First-principles data

When *CH3OH → *CH2OH + *H on Mo(110) predosed with fluorine to 10.7 atoms nm⁻² (simulation cell of 1.12 nm² in the surface plane) is calculated with harmonic transition-state theory on rev-vdW-DF2 (remark: this method missed its lab check on clean surfaces' barriers; the layer rearranges into a lower form than its reference; the layer has a lower arrangement that the search missed; the barrier may be too high, as the path starts above the reactants' lowest state; counts from the reactant's rearranged layer; the top may be too high, as its layer is in a higher form than the reactant's), the base-10 logarithm of the forward reaction rate constant in s⁻¹ at 200 °C is 2.1, the base-10 logarithm of the forward reaction rate constant in s⁻¹ at 300 °C is 3.9 and the base-10 logarithm of the forward reaction rate constant in s⁻¹ at 400 °C is 5.2.